crystal, space group, system, functional, remark, isotropic ²⁷Al HFCC [MHz], ²⁷Al dipolar hyperfine coupling b (A_∥ = a_iso + 2b) [MHz]
wurtzite AlN, P6₃mc, "Na dopant on an Al site (NaAl), charge +1, spin 3/2, about C3v symmetry, nucleus: Al with 4 N at 1.87 to 1.91 Å, 1.91 Å from the atom with the most spin, mean of 3 alike", HSE06, the isotropic part lacks core polarization, -7.86, 0.40